Computed values

r2SCAN+rVV10 run on polar orthorhombic ZrO2 (No. 29) with Al on 6.25% of cation sites, filling adjacent cation planes perpendicular to the b axis one after another, and compensating vacancies on 1.56% of O sites, no applied stress, Zr30Al2O63 supercell, polarization reversed uniformly by way of the tetragonal phase (remark: this method missed its lab check; the path passes a structure below both polar states; real films switch at far lower fields) finished: intrinsic coercive field from the maximum slope of the switching path, forward = 5.7 MV/cm, E_c (intrinsic, max. path slope, backward) = 8.6 MV/cm
r2SCAN ΔSCF run on amorphous 3:2:1 indium-gallium-zinc oxide, Zn atom (neighbours O at 1.95, 1.98, 2.16 and 2.28 Å; H at 1.77 Å; nearest metal In at 3.10 Å; 1.77 Å from the defect) at interstitial H (charge -1; as H on metal; nearest metals Zn at 1.8 Å, In at 1.8 Å, In at 2.7 Å, Zn at 3.3 Å and Zn at 3.3 Å) (remark: not checked against measurements; a learned potential made the glass; usually not the lowest form at this charge; without the cell's charged background, about 0.2 eV higher per unit of positive charge) finished: Zn 2p chemical shift in binding energy, referenced to the average of all Zn sites in the defect-free film = -0.23 eV
PBEsol on HSE06 geometries run on hexagonal BN, Be(B)–B(N) pair, at the measured lattice, charge 0, spin 1/2, about Cs symmetry, nucleus: B with 2 N at 1.41 to 1.47 Å and 1 B at 1.59 Å, 1.59 Å from the atom with the most spin, mean of 2 alike finished: a_iso(¹¹B) = -16.4 MHz, ¹¹B anisotropic hyperfine constant b (A∥ = a + 2b) = 3.35 MHz, e²qQ/h for ¹¹B = 3.80 MHz, net spin within the atom's Voronoi cell = 0.063 electrons
rev-vdW-DF2 + harmonic transition-state theory run on O penetration into Pd(111), θ_O = 10.1 nm⁻² (6 atoms/cell), least-bound adatom, IS: lowest on-surface minimum, FS: lowest subsurface minimum at depth ≤ 2.15 Å, rest of the adlayer still adsorbed (remark: not checked against measurements; the highest saddle may be that of a move along the surface; rough, as the saddle is mainly a motion of other atoms; the saddle leads to a state with another adatom moved) finished: log₁₀ k (T = 200 °C, k in s⁻¹) = 5.0, log₁₀ k (T = 300 °C, k in s⁻¹) = 6.5, log₁₀ k (T = 400 °C, k in s⁻¹) = 7.4
HSE06 on r2SCAN geometries run on P-4m2 InAlP2 doped with 6.8×10^20 cm^-3 Te on P sites (3.12% substitution), ordered alloy supercell, periodic charge-neutral doping, pristine r2SCAN lattice constants, SOC not included (remark: not checked against measurements) finished: dopant-induced shift of the lowest CBM sublevel = -0.228 eV, spectral weight carried by the lowest level arising from the conduction-band-edge splitting = 44 %, doping-induced shift of the second-lowest level of the split conduction band edge = 0.017 eV, unfolded spectral weight of the second-lowest component of the split conduction band minimum = 50 %
DFT (PBEsol) run on low-cristobalite SiO2(101) (single-silanol coverage: 4.9 nm⁻²), band of the antisymmetric Si-C stretch of CH3 bonded to Si (mixed with the rock of CH3 bonded to Si; one mode per cell) at the reacting site before the step O-SiMe3* + MgCp2 → O-Mg(C5H5)* + Si(C5H5)Me3 (earlier: SiMe3(NMe2) binds at O-H and loses NMe2 as HNMe2), lateral cell size 1.6 nm² (remark: not checked against measurements; less sure, as it couples to atoms that were held; rough, from few k-points) finished: in-plane IR intensity per cell (x + y) = 5.9 km/mol
ωB97X-D3(BJ) run on gaseous YCl3(thf)⁻, doublet, anion of: trichloro(tetrahydrofuran)yttrium finished: shortest center-to-ligand Y-Cl distance = 2.518 Å, maximum centre-to-ligand Y–Cl distance = 2.561 Å, Y–O distance = 2.466 Å, smallest Cl–Y–Cl bond angle = 103 °, maximum bond angle θ(Cl-Y-Cl) = 121 °, narrowest Cl–Y–O angle = 79 °
LAK on r2SCAN geometries run on Si3Ge (space group P-4m2) in which V replaces 2.08% of the Si atoms (7.5×10²⁰ cm⁻³), ordered alloy host, neutral periodic dopants, site surrounded by 2 Si and 2 Ge, undoped r2SCAN lattice kept, Wyckoff site symmetry mm2, no SOC (remark: not checked against measurements; another form is close in energy, and other methods may prefer it) finished: fraction of the conduction band edge state on vanadium = 3.0 %, conduction-band-edge spin splitting ΔE_c (minority − majority) = 0.004 eV
r2SCAN meta-GGA run on PtAl (P213), free-standing 1.22 nm thick (100) film, 10 atomic layers, both faces Al/Pt-terminated and cut 0.92 Å above the next Al/Pt layer, with 4.2 Cl atoms/nm² adsorbed in an ordered layer on the top face, 300 K, current along the more conductive in-plane <100> axis (remark: not checked against measurements) finished: ballistic conductance per unit width at E − E_F = -0.2 eV = 5.01 G₀/nm, ballistic conductance per unit width at E − E_F = -0.1 eV = 3.44 G₀/nm, ballistic conductance per unit width at E − E_F = +0.1 eV = 4.66 G₀/nm, ballistic conductance per unit width at E − E_F = +0.2 eV = 4.83 G₀/nm
PBEsol on r2SCAN geometries run on Pd2Si (P-62m, no. 189), In(Si) defect, lowest-energy inequivalent site, rich limits bounded by the elemental phases or spontaneous vacancy formation, competing compounds not considered (remark: not checked against measurements) finished: defect formation energy of dissolved In, Pd-rich chemical potentials, bulk In reference = -1.45 eV, defect formation energy of dissolved In, Si-rich chemical potentials, bulk In reference = 0.85 eV
r2SCAN on r2SCAN+rVV10 geometries run on a-SiC:H with 42 at.% H (modeled as Si40C44H60), reaction Si-H + CH3OH → Si-OCH3 + H2 of one molecule with one Si-H bond, 3-bond average, typical sites (remark: the same calculation in r2SCAN+rVV10 missed its lab check on reaction energies; the glass is a bond-switching model) finished: ΔE_r (free gas + empty glass → reacted glass + free gaseous byproduct, < 0 if favorable) = 0.27 eV
RPBE//r2SCAN+rVV10 run on 4H-SiC(0001), with one H on each top Si atom, after replacing 1.0 H per nm² by I, removal of one surface atom as SiI(g), 0.98 nm² cell (remark: not checked against measurements; an upper bound; on the hexagonally stacked one of this polytype's two terraces) finished: E_removal (easiest site found, any ligands from the surface) = 7.91 eV
r2SCAN meta-GGA run on amorphous In-Ga oxide (In:Ga = 2:1), O atom (bonded to 3 In; 2.69 Å from the defect) at an O vacancy (charge +2; the missing O was bonded to 2 In and 1 Ga; nearest metals In at 2.2 Å, In at 2.2 Å, Ga at 2.9 Å, In at 3.1 Å and Ga at 3.2 Å) (remark: such values missed their lab check; a learned potential made the glass) finished: nuclear quadrupole coupling constant C_Q of ¹⁷O = 5.31 MHz, quadrupolar asymmetry parameter η_Q = 0.14
PBE0-D3(BJ)//ωB97X-D3(BJ) run on reactant complex of the gas-phase ligand exchange Al(CH3CH(CH3)O)(CH3)2 + SiCl(CH3)3 → Al(CH3)2Cl + Si(CH3)3(OCH(CH3)2), in the singlet electronic state (remark: not checked against measurements) finished: enthalpy at 298 K with respect to the infinitely separated reactants = -41.3 kJ mol⁻¹
TASK run on an O vacancy near the interface of amorphous SiO2 on β-Ga2O3(010), 4.3 Å into the amorphous SiO2 from interface 1, at a site bonded to 2 Si (remark: one site in one model; a nearby site is lower; a lower state of another sort isn't counted; not converged with the cell's size; the same calculation in HSE06 missed its lab check) finished: effective correlation energy U (negative for negative-U behavior), charge state +1 = -1.63 eV
harmonic transition-state theory on r2SCAN+rVV10//rev-vdW-DF2 run on reaction Ru(EtCp)* → Ru* + (EtCp)* on Al/Ru-terminated RuAl(110) (remark: the same calculation in rev-vdW-DF2 missed its lab check on barriers; DFT didn't follow the whole path; the slab's lower magnetic state isn't used) finished: log10 k_fwd (s⁻¹) at 200 °C = -9.7, log10 k_fwd (s⁻¹) at 300 °C = -5.7, log10 k_fwd (s⁻¹) at 400 °C = -2.8, log10 of the backward rate constant in site⁻¹ s⁻¹ at 300 °C and unit coverages = 3.2
LAK on r2SCAN geometries run on amorphous In-Zn mixed oxide with a molar In-to-Zn ratio of 1:1, O atom (bonded to 2 In and 2 Zn; 3.97 Å from the defect) at interstitial H (charge +1; as a hydroxyl; nearest metals In at 2.6 Å, In at 2.7 Å, In at 2.8 Å, Zn at 3.0 Å and In at 3.1 Å) (remark: such values missed their lab check; a learned potential made the glass) finished: nuclear quadrupole coupling constant C_Q of ¹⁷O = 2.91 MHz
r2SCAN ΔSCF on r2SCAN+rVV10 geometries run on clean (10-10) surface of wurtzite ZnO, C atom (in C3H9Si; bonded to 3 H and Si; C-Si 1.86 Å; one of 2 alike) of reacted SiMe3Cl (split into C3H9Si (on O) and Cl (on Zn)), 0.75 nm⁻² coverage (remark: its lab check passed, but had no case like this; other products may be lower) finished: E_B(C 1s) (adsorbate-free surface E_vac = 0, calibrated to one experimental line) = 289.12 eV
RPBE//rev-vdW-DF2 run on Si3H8* → SiH3SiH2SiH2* + H* on the Si-terminated NbSi2(10-12) surface with 7.8 CH3/nm² preadsorbed, simulation cell of 1.53 nm² in the surface plane (remark: not checked against measurements; the surface itself rearranges; it may split as it lands; an adsorbed state may be short-lived; may include a further rebuilding of the surface) finished: Δ_rE for separately adsorbed species = 0.42 eV
r2SCAN+rVV10 run on polar o-ZrO2 co-doped on the cation sublattice with La (6.25%) and Mo (3.12%), zero stress, single Zr29La2MoO64 SQS, homogeneous polarization switching via the tetragonal phase finished: average anion displacement relative to the cations = 0.552 Å, effective charge per anion over the polarisation reversal path = -1.97 e
HISS run on wurtzite AlN (P63mc), Pd on Al's site, net spin 2 μB at charge -1 and 1 μB at charge -2 (remark: such values missed their lab check) finished: vertical emission energy for recombination of a conduction band electron with the defect in charge state -1 = 2.00 eV, vertical photoionisation energy for electron release from charge state -2 = 3.40 eV, classical (Franck-Condon) emission energy for radiative hole capture at charge -2 = 3.22 eV, E_abs for hole photoemission to the valence band from q = -1 (vertical) = 4.62 eV
PBE0-D3(BJ)//ωB97X-D3(BJ) run on intermediate of the gas-phase protolysis Co(EtCp)2 + HCl → Co(EtCp)Cl + EtCpH, doublet, whose only reacting bonds are the old Co-C and the new H-C; EtCpH: 1-ethylcyclopentadiene (remark: not checked against measurements) finished: enthalpy at 298 K with respect to the infinitely separated reactants = 62.5 kJ mol⁻¹
RPBE//r2SCAN+rVV10 run on initially unpassivated rhodium (100) surface with hydrogen adsorbed to an areal density of 20.9 atoms/nm², reaction 1/2 H2(g) → H(surface), lateral cell area of 1.15 nm² (remark: r2SCAN+rVV10 missed its lab check; r2SCAN+rVV10's magnetism here may be an artefact) finished: ΔE_r averaged over coverage from 0 to this value = -0.26 eV, mean ΔE_rxn from 13.9 nm⁻² up to this coverage = -0.14 eV
r2SCAN+rVV10 run on non-crystalline Ta2O5, reaction Ta-O + HCl → Ta-Cl + H-O of one molecule with one Ta-O bond, one scissile bond of 1.89 Å selected for a low-lying transition state, with 5 O around the target Ta and 2 Ta around the leaving O, whose other bond is at 160° to it (remark: this method missed its lab check on reaction energies; a learned potential made the glass; the search is unsure in glasses with a metal; the attacked bond doesn't fully break) finished: ΔE_r with respect to the isolated gas molecule and the empty glass host (exothermic if < 0) = 0.00 eV
r2SCAN on r2SCAN+rVV10 geometries run on non-crystalline ZrSiO4, one Kr atom (remark: not checked against measurements; a learned potential made the glass) finished: insertion energy at the most favorable site (from the gas phase, negative when bound, median across 5 cells) = 0.87 eV
PBE0-D3(BJ)//ωB97X-D3(BJ) run on gas-phase dissociative ionization e⁻ + Sb(NEtMe)2(OH) → Sb(NEtMe)(OH)⁺ + NEtMe + 2 e⁻ (remark: not checked against measurements) finished: thermochemical onset at 0 K = 8.56 eV
HSE06+rVV10 on r2SCAN+rVV10 geometries run on one Li atom on free-standing monolayer h-BN with a single B vacancy, at 4% biaxial tension (remark: not checked against measurements; leaving the opening costs more) finished: barrier to cross the sheet from its landing position = 0.93 eV
PBEsol + Kubo-Greenwood run on RhAl (Pm-3m, no. 221), titanium atoms randomly occupying aluminum lattice sites, 12% of Al sites, equivalent to 6.1 per 100 total lattice sites, no thermal vibrations, isotropic average (remark: the extrapolation to zero broadening is over 20% unsure) finished: residual (zero-temperature) resistivity = 75.5 μΩ cm, residual resistivity per unit defect concentration = 12 μΩ cm per % of sites
r2SCAN+rVV10 run on zinc blende Al0.67Sc0.33N with Ca on 2.08% of the cation sites and Si on 2.08% of the cation sites, stress-free, one quasi-random Al30Sc16SiCaN48 cell (remark: not checked against measurements) finished: ΔE relative to wurtzite = 110.0 meV per formula unit
HSE06 on r2SCAN geometries run on amorphous In-Ga oxide (In:Ga = 1:2), Ga atom (bonded to 4 O; 3.61 Å from the defect) at an O vacancy (charge 0; the missing O was bonded to 2 In and 1 Ga; nearest metals In at 1.6 Å, Ga at 1.8 Å, In at 2.7 Å, Ga at 3.0 Å and Ga at 3.3 Å) (remark: such values missed their lab check; a learned potential made the glass) finished: ⁷¹Ga C_Q = 20.3 MHz
RPBE on r2SCAN geometries run on Ni2Si (Pnma, no. 62), vacancy-assisted Fe migration, Ni-substitutional, in a pair with V_Ni, axes chosen so that c > a > b (remark: not checked against measurements) finished: vacancy–solute binding energy, positive for attraction = 0.01 eV
r2SCAN meta-GGA run on Ta at the Rh(111)/β-Si3N4(0001) coincidence interface, Rh replaced by a solute atom 0.9 Å from the interface, coverage one solute per 1.56 nm², 25 and 3 surface cells matched, relative rotation 30°, Si3N4 strained 2% and 2% (remark: not checked against measurements; an idealized interface, with no sites tried inside the Si3N4) finished: dopant or impurity segregation energy, bulk Rh substitutional site as zero (negative if trapped) = -0.55 eV